r2SCAN on r2SCAN+rVV10 geometries run on am-SiO₂ with a surface OH concentration of 4.1 per nm², intact adsorbed RuCpEt(CO)2, coverage 0.69 per nm² (remark: one small patch, and a learned potential made the glass; the surface is metastable, as it has a lower form) finished: shift of the vacuum level by the adsorbate (relative to the adsorbate-free surface) = -0.36 eV